According to r²SCAN ΔSCF on HSE06 geometries, an O atom (bonded to 2 Si at 1.69 to 1.73 Å and 1 Al at 1.92 Å; 5.0 Å from the defect's centre; 2.6 Å into the amorphous SiO2 from the interface) at an O vacancy (charge +2; 0.5 Å into the amorphous Al2O3 from the interface) in a stack of amorphous Al2O3 on amorphous SiO2 (remark: atoms' shifts narrowly missed their lab check; one small model of the interface; includes a wider rearrangement of the stack; includes this model's interface dipole) has a ΔBE(O 1s) vs. the interior mean of defect-free amorphous Al2O3 of 2.87 eV.
At the HSE06 ΔSCF on r²SCAN geometries level, an O atom (neighbours Ga at 1.82 Å (which has 4 O), In at 2.11 Å (5 O), In at 2.12 Å (6 O); 2.75 Å from the defect) at an O vacancy (charge +2; the missing O was bonded to 1 In and 2 Ga; nearest metals In at 2.2 Å, Ga at 2.4 Å, Ga at 3.2 Å, In at 3.7 Å and Ga at 3.8 Å) in amorphous multicomponent oxide with In, Ga and Zn cations in a mole ratio of 3:2:1 (remark: not checked against measurements; a learned potential made the glass; without the cell's charged background, about 0.2 eV higher per unit of positive charge) shows an EB(O 1s) − ⟨EB(O 1s, defect-free film)⟩ of 0.02 eV.
At the r²SCAN ΔSCF on HSE06 geometries level, an O atom (bonded to 3 Zr at 2.02 to 2.65 Å; 5.3 Å from the defect's centre; 5.2 Å into the amorphous ZrO2 from the other interface) at an O vacancy (charge +2; 1.8 Å into the amorphous ZrO2 from the interface) in a stack of amorphous ZrO2 on an amorphous Al2O3 substrate (remark: atoms' shifts narrowly missed their lab check; one small model of the interface; includes a wider rearrangement of the stack) shows a ΔBE(O 1s) vs. the interior mean of defect-free amorphous ZrO2 of 0.20 eV.
According to PBEsol ΔSCF on r²SCAN+rVV10 geometries, an O atom (bonded to C, and to 3 Co of the surface) of intact adsorbed acetone on bare Co(0001) (coverage 1.19 per nm²) (remark: not checked against measurements) has a core-level O 1s binding-energy shift (relative to O bonded to C in gaseous acetone, after adding the adsorbate-free surface's work function) of -1.12 eV.
According to PBEsol ΔSCF on HSE06 geometries, an O atom (bonded to 2 Si at 1.60 to 1.61 Å with an angle of 162°; 4.4 Å from the defect's centre; 1.8 Å into the amorphous SiO2 from the interface) at a Si dangling bond (backed by three Si, a centre of the Pb family) (charge +1; 1.5 Å into the Si from the interface) in a stack of Si(111)–SiO2 interface model 2 (remark: atoms' shifts narrowly missed their lab check; one small model of the interface; a final state kept from drawing electrons into an empty level) has a ΔBE(O 1s) vs. the interior mean of defect-free amorphous SiO2 of -0.16 eV, an O 1s core-level shift in the initial-state approximation, relative to the average for atoms inside the amorphous SiO2 in the absence of the defect of 0.37 eV and an O 1s final-state shift, referenced to the mean peak position in the interior of the pristine amorphous SiO2 of -0.53 eV.
According to HSE06 ΔSCF on r²SCAN+rVV10 geometries, an O atom (bonded to H and O, and to Al of the surface) of intact adsorbed H2O2 on amorphous Al2O3 surface at a coverage of 7.2 F atoms per nm² (θ = 0.90 nm⁻²) (remark: not checked against measurements; one small patch, and a learned potential made the glass; the surface is metastable, as it has a lower form; a bond of the surface opens; less sure, as electrons probably drifted into a level that the hole pulls down) has an O 1s binding energy shift relative to the O atom bonded to H and O in gas-phase H2O2 of 1.47 eV.
At the LAK ΔSCF on r²SCAN geometries level, an O atom (neighbours In at 2.10 Å (which has 5 O), In at 2.17 Å (6 O), In at 2.24 Å (6 O), In at 2.26 Å (6 O)) in a-In-Zn-O (cation ratio In:Zn = 5:1) (sample 4, generated by quenching, no defect introduced) (remark: not checked against measurements; a learned potential made the glass) shows an EB(O 1s) − ⟨EB(O 1s, defect-free film)⟩ of 0.00 eV.
At the r²SCAN ΔSCF on HSE06 geometries level, an O atom (bonded to 1 H at 0.96 Å, 2 Zn at 2.07 to 2.16 Å and 1 In at 2.32 Å; bonded to the added H; 2.7 Å into the amorphous InGaZnO4 from the interface) at an O vacancy with added H (charge +3; 3.0 Å into the amorphous InGaZnO4 from the interface) in a stack of amorphous SiO2 on an amorphous InGaZnO4 substrate (remark: atoms' shifts narrowly missed their lab check; one small model of the interface; includes a wider rearrangement of the stack; an unsure alignment; atoms move off their sites; the passivant doesn't stay bonded at the defect) shows a ΔBE(O 1s) vs. the interior mean of defect-free amorphous InGaZnO4 of 2.00 eV.
At the HSE06 ΔSCF on r²SCAN geometries level, an O atom (neighbours In at 2.10 Å (which has 5 O), In at 2.15 Å (3 O), In at 2.20 Å (6 O); 3.15 Å from the defect) at an O vacancy (charge 0; the missing O was bonded to 3 In; nearest metals In at 1.6 Å, In at 2.0 Å, In at 2.4 Å, Zn at 3.1 Å and In at 3.5 Å) in a-In-Zn-O (cation ratio In:Zn = 2:1) (remark: not checked against measurements; a learned potential made the glass) shows an EB(O 1s) − ⟨EB(O 1s, defect-free film)⟩ of -0.18 eV.
At the PBEsol ΔSCF on HSE06 geometries level, an O atom (bonded to 2 Ge at 1.74 to 1.80 Å with an angle of 167°; 1.8 Å from the defect's centre; 0.5 Å into the Ge from the interface) at a Ge dangling bond (backed by two Ge and one O) (charge -1; 0.3 Å into the Ge from the interface) in a stack of GeO2-covered Ge(001) (remark: atoms' shifts narrowly missed their lab check; one small model of the interface) shows an O 1s BE shift vs. the same atom without the defect of -0.65 eV, an initial-state part of the defect-induced O 1s BE shift (same atom, with vs. without the defect) of -0.51 eV and a screening part of the defect-induced O 1s core-level shift (same atom, with vs. without the defect) of -0.14 eV.
At the r²SCAN ΔSCF level, an O atom (neighbours Ga at 1.85 Å (which has 4 O), Ga at 1.85 Å (4 O), Ga at 1.94 Å (4 O); 2.19 Å from the defect) at an O vacancy holding one H (charge +1; as H on metal; the missing O was bonded to 3 Ga; nearest metals Ga at 1.8 Å, Ga at 2.2 Å, Ga at 2.3 Å, Ga at 3.1 Å and Ga at 3.6 Å) in Ga2O3 (amorphous) (remark: not checked against measurements; a learned potential made the glass; without the cell's charged background, about 0.2 eV higher per unit of positive charge) shows an EB(O 1s) − ⟨EB(O 1s, defect-free film)⟩ of 0.78 eV.
According to r²SCAN ΔSCF on HSE06 geometries, an O atom (bonded to 2 Al at 1.69 to 1.82 Å and 1 Ga at 1.84 Å; 3.2 Å from the defect's centre; 0.1 Å into the amorphous Al2O3 from the interface) at an O vacancy with added F (charge +1; 0.7 Å into the amorphous Al2O3 from the interface) in a stack of amorphous Al2O3 on amorphous InGaZnO4 (remark: atoms' shifts narrowly missed their lab check; one small model of the interface; includes a wider rearrangement of the stack) has a ΔBE(O 1s) vs. the interior mean of defect-free amorphous Al2O3 of 0.12 eV.